Q: What does r²SCAN give for Na2In3Br2Cl3 (space group Cm) (remark: doubtful)?
A: The hole mass (harmonic mean over directions) is 1.768 m_e.

Task: estimate the HSE06+D3(BJ) result for ordered WSe0.5S0.5Te (space group P1).
Answer: hole mass (harmonic mean over directions) 0.979 m_e, shear modulus (Hill average) 45.91 GPa, Young's modulus (Hill average) 110.8 GPa, highest zone-centre vibration of the computed cell 397.0 cm⁻¹, energy of mixing from WSeTe and WSTe in the Pm structure 3.790 meV/atom and Poisson's ratio (Hill average) 0.207

Q: What does GGA-PBEsol give for MgPb3SeTe3 (space group R3m)?
A: The hole mass (harmonic mean over directions) is 0.464 m_e.

Task: estimate the GGA-PBEsol result for Ca4PBr5 (space group C2/m) (remark: doubtful).
Answer: hole mass (harmonic mean over directions) 0.788 m_e